Simulation summary

Hf2Si3C5 (P3m1) by DFT-LDA (remark: doubtful: it includes the strain energy of another functional's geometry) → formation energy per atom -0.13 eV/atom
YSc2Ga2N5 (Imm2) by AM05 (remark: doubtful: it includes the strain energy of another functional's geometry) → formation energy per atom -1.25 eV/atom
Ba3ZrHf2O9 (P4/mmm) by vdW-DF2 (remark: doubtful: it includes the strain energy of another functional's geometry) → formation energy per atom -3.75 eV/atom
Mn3C (Pnma) by DFT (PBEsol) → formation energy per atom -0.21 eV/atom [experiment: formation enthalpy -15.07 kJ/mol]
AgAuSe (P63/mmc) by r2SCAN meta-GGA (remark: doubtful: it relaxed to a cell whose proportions differ from the given one's by over 8%) → formation energy per atom 0.08 eV/atom
ordered Zn0.25Cd0.75S0.75Se0.25 (P1), ordered P1 structure with 46% unlike-atom pairs by DFT (PBEsol) → formation energy per atom -0.63 eV/atom
Ga2InN2Sb (P3m1) by rev-vdW-DF2 → formation energy per atom -0.05 eV/atom
CuZnTi2O6 (R3) by DFT (PBE) → formation energy per atom -2.15 eV/atom
MgZn4Se5 (R3m) by SevenNet-l3i5 (machine-learned potential) → formation energy per atom -0.82 eV/atom
CsPbBrI2 perovskite (P4/mmm) by PET-MAD-S 1.6 (machine-learned potential) → formation energy per atom -1.41 eV/atom
CuCl2 (R-3m) by PET-OMat-S (machine-learned potential) (remark: doubtful: it includes the strain energy of another functional's geometry) → formation energy per atom -0.60 eV/atom [experiment: CuCl2 (C2/m): formation enthalpy -220.1 kJ/mol, or -0.7604 eV/atom (298 K)]
InGaAl5As7 (Cm) by vdW-DF-C09 (remark: doubtful: it includes the strain energy of another functional's geometry) → formation energy per atom -0.41 eV/atom
ordered CaZr0.5Ti0.5O3 (I4/m) by DFT (PBE) → formation energy per atom -3.18 eV/atom
K2NaMn2O4 (Fddd) by PBE+U → formation energy per atom -1.76 eV/atom
MgSnO2 (P3m1) by DFT (PBEsol) → formation energy per atom -1.71 eV/atom
Ag6PAs (P-6m2) by PET-OMAD-S (machine-learned potential) → formation energy per atom 0.15 eV/atom